According to r2SCAN+rVV10, the etch step *AsH + HI(g) → I (on 2 Ga) + *AsH-H (HI splitting its H-I bond) on GaAs(100)-(2×2) terminated by As dimers each carrying one H (lateral cell area of 1.28 nm²) has a new As–H bond length in the product of 1.52 Å.